Q: What does PBEsol on HSE06 geometries give for Co_i in monoclinic HfO2 (charge +1, spin 1, about Ci symmetry, nucleus: Hf with 7 O at 2.04 to 2.24 Å, 3.79 Å from the atom with the most spin, mean of 2 alike) (remark: hardly checked against measurements for such a metal; the isotropic part lacks core polarization)?
A: The ¹⁷⁷Hf Fermi contact hyperfine interaction is 0.36 MHz and the ¹⁷⁷Hf anisotropic hyperfine parameter b (A∥ = a + 2b) is 0.23 MHz.